Compound  Symmetry  Case  Method  Calculated energy band gap [eV]
Lu5Ir2  C2/c  (001) surface, 10.4 Å film  HSE  0.00